Q: What does TM give for monoclinic InTl5Au6Ba2 in Pm (remark: doubtful: it includes the strain energy of another functional's geometry)?
A: The enthalpy of mixing ΔH_mix from the Pmmn end members BaAu3In3 and BaAu3Tl3 is 1.418 meV atom⁻¹.